Task: estimate the r2SCAN+rVV10 result for SiH2(NHtBu)2 adsorbed on amorphous InGaZnO4 with 6.9 OH per nm² (associative (non-dissociative) adsorption at 0.43 nm⁻²) (remark: one small patch, and a learned potential made the glass; the surface is metastable, as it has a lower form; a bond of the surface opens).
Answer: deformation energy of the surface 2.14 eV, deformation energy of the adsorbate 2.48 eV, interaction energy of the deformed adsorbate and surface -6.31 eV and nonlocal dispersion term of the adsorption energy -0.62 eV

Q: What does ωB97M-V//PBE0-D3(BJ) give for the gas-phase reaction TaF3 → TaF2 + F (remark: a ground state's spin is unsure)?
A: The reaction enthalpy at 298 K is 636.5 kJ/mol.

Q: What does r2SCAN+rVV10 with HSE06 band edges give for a Ti-on-W substitution in tungstenite (WS2) [P6_3/mmc, hexagonal] (remark: such peaks were too low in GaN; this method missed its lab check on levels)?
A: The emission peak if radiative (hole capture at charge -2) is 0.84 eV.

Q: What does PBE0-D3(BJ)//ωB97X-D3(BJ) give for the gas-phase ion-pair formation e⁻ + Sn(CH2SiMe3)Cl3 → SnCl3⁻ + CH2SiMe3⁺ (rearranged) + e⁻ (remark: not checked against measurements)?
A: The thermochemical threshold energy at 0 K is 5.32 eV.

Q: What does HSE06 hybrid DFT give for a Ni-on-Zr substitution in ZrO2 [Pca2_1, orthorhombic]?
A: The distance from the Ni atom to its nearest neighbour, O (charge -3) is 1.91 Å, the displacement of the Ni atom from the lattice site (charge -3) is 1.03 Å, the distance from the Ni atom to its nearest neighbour, O (charge -4) is 1.85 Å and the displacement of the Ni atom from the lattice site (charge -4) is 1.30 Å.

Q: What does PBE0-D3(BJ) give for the gas-phase reaction Ni(CH2CHCH2)Cp → NiHCp + CH2CCH2 (remark: the same calculation in ωB97M-V missed its lab check on main-group barriers; the saddle lies below the separated products; a bond opens before this saddle, over an unknown barrier; the products need a change of spin)?
A: The activation enthalpy at 298 K (one step) is 143.5 kJ/mol and the activation entropy at 298 K and 1 bar (one step) is 12 J/(mol K).

Q: What does ωB97M-V//PBE0-D3(BJ) give for the gas-phase reaction Al(MeCp)(CH3)2 → Al(MeCp)(CH3) + CH3 (remark: not checked against measurements)?
A: The reaction enthalpy at 298 K is 334.1 kJ/mol.

Task: estimate the HSE06 hybrid DFT result for Cl on O's site in amorphous Ga-Zn oxide (Ga:Zn = 1:5) (remark: a learned potential made the glass; not checked against measurements).
Answer: standard deviation over sites of the reaction energy of filling the O vacancy (from ½Cl2, charge 0 when empty and +1 when filled, Fermi level at the conduction band minimum) 0.58 eV and standard deviation over sites of the reaction energy of filling the O vacancy (from ½Cl2, charge +2 when empty and +1 when filled, Fermi level at the conduction band minimum) 0.60 eV

Task: estimate the DD-PBE0 on r2SCAN+rVV10 geometries result for Mg-doped anatase TiO2 with 1 Mg substituting for Ti and 1 oxygen vacancy per 8 formula units (space group Cm, lowest-energy configuration sampled, fully relaxed at zero pressure) (remark: not checked against measurements; the anatase cell is probably only metastable).
Answer: theoretical band gap 4.1 eV

Task: estimate the transition-state theory on r2SCAN-D4//PBE0-D3(BJ) result for the gas-phase reaction SbH2(OtBu) → SbH + tBuOH (remark: not checked against measurements; the products need a change of spin).
Answer: log10 of the high-pressure rate constant in s⁻¹ (200 °C) -6.5, log10 of the high-pressure rate constant in s⁻¹ (300 °C) -3.1 and log10 of the high-pressure rate constant in s⁻¹ (400 °C) -0.6

Q: What does LAK give for WAlB [Cmcm, orthorhombic] (remark: not checked against measurements)?
A: The ballistic conductance per area (across the (111) plane) is 0.370 ×10¹⁵ S/m² and the ballistic conductance per area (mean over all planes) is 0.322 ×10¹⁵ S/m².

Task: estimate the r2SCAN+rVV10 result for a rearranged configuration of the OH-covered amorphous Al2O3 surface after exchange of 0.9 OH groups per nm² for Cl (simulation cell with a 1.11 nm² cross-section parallel to the surface) (remark: from a provisional projection; one patch of a glass that a learned potential made).
Answer: mean ICOHP of the intact back bonds to O before the modification (surface Al bonded to 1 Cl of the added atoms) -5.72 eV and mean ICOHP of the intact back bonds to O after the modification (surface Al bonded to 1 Cl of the added atoms) -5.78 eV

Q: What does CCSD(T)//ωB97X-D3(BJ) give for dissociative electron attachment to gas-phase TaHF3 yielding TaHF2⁻ + F (remark: not checked against measurements)?
A: The thermochemical threshold energy at 0 K is 5.02 eV.

Task: estimate the harmonic transition-state theory on r2SCAN+rVV10//rev-vdW-DF2 result for the reaction Ru(dmpd)2* → Ru(CH3C(CH)CHC(CH2)CH3)(dmpd)* + H* on Ru(0001) precovered with 7.5 NH per nm² (1.59 nm² cell, dmpd: 2,4-dimethylpentadienyl) (remark: the same calculation in rev-vdW-DF2 missed its lab check on clean surfaces' barriers; the barrier may be too high, as the path starts above the reactants' lowest state; may be too fast, as any rise to the separated fragments isn't counted).
Answer: log10 of the forward rate constant in s⁻¹ (200 °C) 10.9, log10 of the forward rate constant in s⁻¹ (300 °C) 11.2, log10 of the forward rate constant in s⁻¹ (400 °C) 11.4 and log10 of the reaction probability per collision from the gas (300 °C, if the layer doesn't block it) -1.6

Q: What does binary-encounter-Bethe (BEB) theory on Hartree-Fock orbitals with an ωB97M-V threshold give for gaseous ZnMe(NHtBu) (name: (tert-butylamido)(methyl)zinc) (remark: not checked against measurements)?
A: The electron-impact ionization rate coefficient (Maxwellian electrons, kT = 2 eV) is 5.8e-16 m³/s, the electron-impact ionization rate coefficient (Maxwellian electrons, kT = 3 eV) is 3.9e-15 m³/s, the electron-impact ionization rate coefficient (Maxwellian electrons, kT = 5 eV) is 2.4e-14 m³/s and the electron-impact ionization rate coefficient (Maxwellian electrons, kT = 10 eV) is 1.3e-13 m³/s.

Task: estimate the RPBE result for CaCu2Si2 [I4/mmm] (remark: not checked against measurements).
Answer: ballistic conductance per area (across the (001) plane) 0.671 ×10¹⁵ S/m², ballistic conductance per area (across the (100) plane) 0.540 ×10¹⁵ S/m², ballistic conductance per area (across the (110) plane) 0.537 ×10¹⁵ S/m², ballistic conductance per area (across the (101) plane) 0.571 ×10¹⁵ S/m², ballistic conductance per area (across the (111) plane) 0.551 ×10¹⁵ S/m² and ballistic conductance per area (mean over all planes) 0.593 ×10¹⁵ S/m²

Task: estimate the rev-vdW-DF2 result for the reaction H2* → 2 H* on Rh(111) precovered with 2.5 (Cp) per nm² (1.57 nm² cell) (remark: this method missed its lab check on clean surfaces' barriers; an adsorbed state may be short-lived; the top lies below the separated reactants or products).
Answer: activation barrier from the adsorbed reactant -0.02 eV

Task: estimate the r2SCAN on r2SCAN+rVV10 geometries result for one CO molecule in a-C:H with 36 at.% H (modeled as C96H54) (lowest-energy solute site in one amorphous cell, centred 2.3 Å from the nearest atom of the solute-free host, minimum solute–host separation r(O–H) = 2.38 Å) (remark: not checked against measurements; the glass is a bond-switching model; for the intact gas, which may also react with the glass).
Answer: solution energy (from the free gas, negative if bound) 0.08 eV

Q: What does vdW-DF2 give for O atom adsorbed on bare TaC(100) (θ = 0.78 nm⁻²) (remark: a bond of the surface opens)?
A: The shortest bond from adsorbate O to surface Ta is 1.76 Å.

Q: What does LAK ΔSCF on r2SCAN geometries give for the O atom (of those within 4 Å) whose 1s level changes most at interstitial H (charge -1) in amorphous In-Ga-Zn-O (In:Ga:Zn = 4:1:1) (remark: not checked against measurements; a learned potential made the glass; some sites aren't minima in HSE06; some sites include a lasting rearrangement of the glass; most sites probably have a lower form)?
A: The scatter (1σ) of the core-level O 1s binding-energy shift (over 16 sites) is 0.40 eV.

Task: estimate the PBE0-D3(BJ)/SMD//B3LYP-D4 result for HBr-mediated Ga–P bond scission in the GaP model cluster Ga(OH)2(H2O)-PH2 in water (3 extra explicit H2O, [preassociated etchant] = 1 M, via initial coordination of the entering group to the metal) (remark: this method missed its lab check; in ωB97M-V/SMD it lies below a neighboring minimum, so is no barrier from that side; includes the metal's uptake of water; the metal may hold too few waters).
Answer: Gibbs energy of the third transition state relative to the separated reactants (Ga-P breaks, 25 °C) -24.1 kJ/mol

Task: estimate the ωB97M-V//r2SCAN+rVV10 result for the reaction Mg* + 2 Cl* + PEt3(g) → Mg vacancy + MgCl2(PEt3)(g) at a top Mg atom (originally bonded to 5 Cl) on (10-14)-oriented MgCl2 surface (simulation cell with a 1.56 nm² cross-section parallel to the surface) (remark: not checked against measurements).
Answer: overall reaction energy per atom removed 2.18 eV

Task: estimate the CCSD(T)//ωB97X-D3(BJ) result for the gas-phase dissociative ionization e⁻ + HfF2(NH3) → HfF(NH3)⁺ + F + 2 e⁻ (remark: not checked against measurements; the spin-orbit correction may lower a closed shell slightly too much).
Answer: thermochemical threshold energy at 0 K 12.77 eV

Q: What does BEEF-vdW on rescaled rev-vdW-DF2 geometries give for P substituting for one Mo atom at a depth of 5.2 Å in Mo(111) (remark: the same calculation in rev-vdW-DF2 missed its lab check on pure metals)?
A: The substitution energy (P taken from gaseous PH3 minus 3/2 H2, Mo returned to solid Mo) is 0.21 eV.